Crystal; Theory; Remark; Log10 of an upper bound on the high-pressure rate constant in s⁻¹ (200 °C); Log10 of an upper bound on the high-pressure rate constant in s⁻¹ (300 °C); Log10 of an upper bound on the high-pressure rate constant in s⁻¹ (400 °C)
gas-phase reaction MgCp(NMe2) → MgCp + NMe2; a collision-limit estimate on ωB97M-V//PBE0-D3(BJ); not checked against measurements; -13.7; -8.1; -4.2